Simulation summary

CaRh2P2 [I4/mmm], compare: structure | PBE against the same structure | energy in PBE above the lower structure in its try's report 18 meV per atom